{"compound": "H*-assisted removal of one ligand from Ru(acac)2* as Hacac* to leave Ru(acac)* on Ru(0001)", "system": "Hacac: acetylacetone (enol), acac: acetylacetonate", "method": "RPBE//rev-vdW-DF2", "remark": "this method puts whole depositions too far uphill", "reaction energy at infinite separation of the adsorbed species [eV]": -0.52}
{"compound": "bilayer of α-In2Se3-type Ga2S3 (fourfold side down) sliding from AbBcA BaAcB to AbBcA CbBaC stacking", "system": "atomic planes listed from the bottom, A/B/C for anions and a/b/c for cations", "method": "r2SCAN+rVV10", "remark": "not checked against measurements; a change to the β form may be easier than sliding", "sliding barrier (out of AbBcA BaAcB stacking) [meV per unit cell]": 15.61, "sliding barrier per area (out of AbBcA BaAcB stacking) [meV/Å²]": 1.396, "sliding barrier (out of AbBcA CbBaC stacking) [meV per unit cell]": 13.49}
{"compound": "gas-phase reaction Al(CH3CH(CH2)CH3)2Cp → Al(CH3CH(CH2)CH3)2 + Cp", "method": "a collision-limit estimate on ωB97M-V//PBE0-D3(BJ) with Lindemann falloff", "remark": "not checked against measurements", "log10 of the upper-bound rate coefficient in s⁻¹ (300 °C, 100 Pa N2 buffer gas)": -11.9}
{"compound": "pair of neutral O and Tl atoms in vacuum", "system": "energetically lowest electronic state obtained", "method": "scalar-relativistic r2SCAN", "HOMO energy at 0.5 Å [eV]": -3.64, "HOMO energy at 0.6 Å [eV]": -3.46, "HOMO energy at 0.7 Å [eV]": -2.93, "HOMO energy at 0.8 Å [eV]": -1.82, "HOMO energy at 0.9 Å [eV]": -1.92, "HOMO energy at 1 Å [eV]": -2.00}